{"compound": "Pt48Rh6Re12N", "space_group": "C2/m", "system": "ISPIN = 1", "method": "r2SCAN", "computed band gap [eV]": 0.00}
{"compound": "TaNbO4", "space_group": "I41/a", "system": "(110) surface", "method": "r2SCAN", "surface energy [J/m²]": 1.32}
{"compound": "CaCr4C4", "space_group": "I4/m", "system": "(310) surface", "method": "r2SCAN", "work function [eV]": 4.04}
{"compound": "Ti2ScN2", "space_group": "Immm", "method": "r2SCAN", "shear modulus [GPa]": 133, "Young's modulus [GPa]": 321}
{"compound": "Ta5HfC5", "space_group": "C2/m", "method": "r2SCAN", "net moment [μB per atom]": 0.00}
{"compound": "ZnBa3O4", "space_group": "Pnma", "method": "HSE06", "computed band gap [eV]": 3.79}
{"compound": "Cu6Zn5Ge", "space_group": "P2/m", "method": "r2SCAN+rVV10", "shear modulus [GPa]": 34, "Young's modulus [GPa]": 94}
{"compound": "NiGa7(BF4)8", "space_group": "P1", "system": "(010) surface", "method": "r2SCAN", "surface energy [J/m²]": 0.05}